Simulation summary

V5Al4 (#139), biaxially strained by +1% in the (110) plane / r²SCAN / computed electronic band gap 0.00 eV
LiAlSnPbO6 (R3) / HSE12s / computed electronic band gap 3.04 eV